Simulation summary

When the initially bare (100) surface of ZrN after N→O exchange of 9.5 per nm² (0.84 nm² surface cell) is calculated with r2SCAN+rVV10 (remark: from a provisional projection), the mean O-Zr ICOHP (added O bonded to 5 Zr) is -2.52 eV and the mean O-Zr bond order ICOBI (added O bonded to 5 Zr) is 0.33.